Computed values

diamond cubic silicon, Pt at a substitutional site, overall spin moment 0 μB when the defect charge is 0, 1 μB when it is -1 by HISS (remark: the spin is unsure; the carrier changes its orbital on the way; from an extrapolated curve; such barriers missed their lab check, and real ones can be far lower) => classical capture barrier from the configuration-coordinate curves (electron capture at charge 0) 0.10 eV
Al-terminated L10 TiAl(110) with a flat, clean surface, (1×1) slab by DFT-r2SCAN => relaxation of the top interlayer spacing (negative if it contracts) -8.3 %
Mo on Ta's site in amorphous Ta4N, mean over sites by PBEsol on r2SCAN geometries (remark: not checked against measurements; a learned potential made the glass) => substitution energy (against bulk Mo and bulk Ta) 0.27 eV
scandium substituting for aluminum at the 180-degree domain wall on (21-30) in wurtzite AlN, IDB* with kinks every 2½ cells, wall stepping by motion of these kinks, -2% biaxial strain perpendicular to the polar axis, charge state 0, one defect per 81 Å² of wall area by HSE06 on r2SCAN+rVV10 geometries (remark: not checked against measurements) => binding energy to the wall (positive if they attract) 0.034 eV, size of its energy difference between the two domains 0.000 eV
substrate-free Hf0.5Zr0.5O2 film with a thickness of 8 cation layers, cut parallel to the (011) plane of the polar Pca21 crystal, polar axis c, Hf and Zr in alternate planes, at -1.5% biaxial strain, with 1 × (OH⁻ added on the positive face and H⁺ added on the negative face) per 36 Å² cell by r2SCAN+rVV10 (remark: not checked against measurements) => spacing between cation layers 1 and 2 (counted from the polarization's positive face) 1.428 Å, spacing between cation layers 2 and 3 (counted from the polarization's positive face) 1.989 Å, spacing between cation layers 3 and 4 (counted from the polarization's positive face) 1.755 Å, spacing between cation layers 4 and 5 (counted from the polarization's positive face) 1.855 Å, spacing between cation layers 5 and 6 (counted from the polarization's positive face) 1.770 Å, spacing between cation layers 6 and 7 (counted from the polarization's positive face) 1.888 Å
interstitial H atom close to the interface between SiO2 and Si(001) (model no. 2), 0.4 Å into the Si from interface 2, bonded to 2 Si at charge +1, bonded to 1 Si at charge -1, Fermi level at the VBM of Si, against H2 molecules by HISS (remark: one site in one model; not checked against measurements) => formation energy (charge 0) 1.25 eV, formation energy (charge -1) 2.36 eV
sapphire (alumina), interstitial Ga (Ga_i) diffusion, path: the lowest for long-range travel, charge +3 by DFT-r2SCAN (remark: a rival form or path lies close; not checked against measurements) => migration barrier at a hydrostatic volume change of -1.5% 2.999 eV, migration barrier at a hydrostatic volume change of +1.5% 2.678 eV, migration barrier at -2% biaxial strain in the (001) plane 2.690 eV, migration barrier at +2% biaxial strain in the (001) plane 2.902 eV, migration barrier at -1% strain under uniaxial stress along [100] in the most favourable orientation 2.786 eV, migration barrier at +1% strain under uniaxial stress along [100] in the most favourable orientation 2.832 eV
Ru(cyclo[CCHCHCHCH])(C2H5)(CO)2 surface species on (0001)-oriented ruthenium by optB88-vdW//rev-vdW-DF2 (remark: the same calculation in rev-vdW-DF2 missed its lab check; a ligand is bound by another atom than usual) => formation energy (against Ru(s), CH4(g), H2O(g) and H2(g)) 7.41 eV
inward hopping of O at the Si termination of C54-TiSi2(111), axes a < b < c, 1.5 O atoms/nm², from its most stable site up to 2.15 Å deep to that 2.15 to 4.3 Å deep by r2SCAN+rVV10 on rescaled rev-vdW-DF2 geometries (remark: not checked against measurements; the clean surface is partly reconstructed) => overall barrier (without zero-point energy) 0.64 eV
amorphous InGaZnO4 (cooled at 270 K/ps), Ga atom (bonded to 4 O; 3.22 Å from the defect) at an O vacancy holding one H (charge +1; as H on metal; the missing O was bonded to 1 In, 1 Ga and 2 Zn; nearest metals Ga at 1.9 Å, Zn at 2.0 Å, In at 2.1 Å, Zn at 2.6 Å and Ga at 3.5 Å) by HSE06 on r2SCAN geometries (remark: such values missed their lab check; a learned potential made the glass; the sign means little, as η is near 1) => quadrupole coupling C_Q of ⁷¹Ga -21.1 MHz
VN (vanadium nitride) [P-6m2], W diffusing by the vacancy mechanism, occupying the V lattice site, associated with a missing V atom by DFT-r2SCAN => Bader charge of W (at the transition state) 1.59 e, magnetic moment of W (at the transition state) 0.3 μB, relaxation volume (at the transition state) 5.3 Å³, shortest W-N distance (at the transition state) 1.87 Å
interstitial O at the coincidence interface of tetragonal MoSi2(110) with Si-terminated 3C-SiC(111), one solute atom per 0.71 nm², matched at 4:9 surface cells, rotated by 0.1°, SiC strained by -2% and -2.3% by DFT-PBEsol (remark: not checked against measurements; an idealized interface, with no sites tried inside the SiC) => segregation energy from an interstitial site in bulk MoSi2 (negative if bound) (most stable site) -4.10 eV
H_i defect in amorphous In-Zn oxide, cation ratio In:Zn = 5:1, mean over sites, Fermi level at the conduction band minimum, against ½H2 by DFT-HSE06 (remark: a learned potential made the glass; not checked against measurements; some of its traps are shallow in r2SCAN, and may ionise in a larger cell) => formation energy (charge -1) 1.02 eV
CaSi (calcium monosilicide) [Cmcm], Si monovacancy by DFT-r2SCAN (remark: this method missed its lab check on diffusion in compounds; uses lower magnetic states in which it wasn't relaxed) => effective formation energy (stoichiometric crystal at 300 °C) 1.41 eV
the reaction CH3CH2OH* → CH2CH2OH* + H* on Rh(111) by RPBE//rev-vdW-DF2 (remark: not checked against measurements) => reaction energy (each species adsorbed separately) 0.28 eV
amorphous In-Ga-Zn oxide (In:Ga:Zn = 3:1:1), Ga atom (neighbours O at 1.86, 1.87, 1.94 and 1.96 Å; H at 1.67 Å; nearest metal Ga at 3.07 Å; 1.67 Å from the defect) at interstitial H (charge -1; as H on metal; nearest metals Ga at 1.7 Å, In at 1.8 Å, Zn at 2.7 Å, In at 3.2 Å and In at 3.3 Å) by LAK on r2SCAN geometries (remark: such values missed their lab check; a learned potential made the glass; usually not the lowest form at this charge; the sign means little, as η is near 1) => quadrupole coupling C_Q of ⁷¹Ga -17.5 MHz, field-gradient asymmetry η 0.99
heavily doped InAs (F-43m) with 3.7% substitution of As by Se ([Se] = 6.6×10²⁰ cm⁻³), periodic dopant array, charge state q = 0, cell fixed to the undoped r2SCAN+rVV10 lattice, no SOC by LAK on r2SCAN geometries (remark: the same calculation in HSE06 missed its lab check; the sampled k-points may miss some valleys) => rise of the absorption edge (undoped host with as many electrons in jellium) 1.323 eV, optical effective mass (undoped host with as many electrons in jellium) 0.253 m_e, unscreened plasma energy (undoped host with as many electrons in jellium) 1.90 eV
the aqueous cleavage of the Sc-O bond of ScF2(H2O)-OSc(OH)2(H2O) (a cluster model of Sc2O3) by OH⁻, 3 further explicit waters, etchant at 1 mol/L, hydrolysis by r2SCAN-D4/SMD//B3LYP-D4 (remark: this method missed its lab check; the change with temperature is unreliable; the metal has fewer neighbors than in many solids, so may react far more easily than its film; the metal may hold too few waters; ωB97M-V's barriers on metals are below measured ones; forms with a further bridge, which can be much lower, were left out) => log10 of the Eyring rate per bond in s⁻¹ (80 °C, 1 mol/L of etchant) 5.8
a free-standing (001) film of 6 cation layers cut from tetragonal (P42/nmc) ZrO2, indexed on a 3.6 × 3.6 × 5.2 Å cell, with 2 HF taken up on each face per 26 Å² cell by one-shot HSE06 on r2SCAN+rVV10 orbitals and geometries (remark: not checked against measurements) => energy of the crystal that it was cut from relative to the bulk monoclinic (P21/c) phase 96.6 meV per cation
CoCp(CO)2 adsorbed on bare Ti(0001), coverage 0.84 per nm², intact by r2SCAN+rVV10 (remark: this method missed its lab check; partly dissociated, with a bond stretched by over 18%; may include a change of the slab's magnetic state; the slab's magnetism is unchecked; the slab's magnetism is probably much exaggerated) => adsorption energy (negative if bound) -7.72 eV
amorphous Ga-Zn oxide (Ga:Zn = 1:2), O atom (bonded to 1 Ga and 3 Zn at 1.86 to 1.99 Å), defect-free, quenched sample 1 by HSE06 on r2SCAN geometries (remark: such values missed their lab check; a learned potential made the glass; the sign means little, as η is near 1) => quadrupole coupling C_Q of ¹⁷O -2.50 MHz
the gas-phase dissociative ionization e⁻ + GeFBr3 → GeBr3⁺ + F + 2 e⁻ by PBE0-D3(BJ)//ωB97X-D3(BJ) (remark: not checked against measurements) => thermochemical threshold energy at 0 K 12.89 eV
gas-phase reaction Pt(dmamp)2 → Pt(dmamp) + dmamp, dmamp: 1-dimethylamino-2-methyl-2-propoxo by a collision-limit estimate on ωB97M-V//PBE0-D3(BJ) (remark: not checked against measurements) => log10 of an upper bound on the high-pressure rate constant in s⁻¹ (200 °C) -33.9, log10 of an upper bound on the high-pressure rate constant in s⁻¹ (300 °C) -23.9, log10 of an upper bound on the high-pressure rate constant in s⁻¹ (400 °C) -16.9
the aqueous cleavage of the Si-O bond of Si(OH)3-OCH3 (a cluster model of deposited SiO2) by F⁻, 3 further explicit waters, etchant at 1 mol/L, associative path by ωB97M-V/SMD//B3LYP-D4 (remark: this method missed its lab check) => Gibbs energy of the reactant complex relative to the separated reactants (25 °C) 11.4 kJ/mol, Gibbs energy of the first transition state relative to the separated reactants (Si-F forms, 25 °C) 38.5 kJ/mol, Gibbs energy of the intermediate relative to the separated reactants (adduct, 25 °C) 25.7 kJ/mol, Gibbs energy of the second transition state relative to the separated reactants (Si-O breaks and 2 H transfers, 25 °C) 71.6 kJ/mol, Gibbs energy of the product complex relative to the separated reactants (25 °C) 24.4 kJ/mol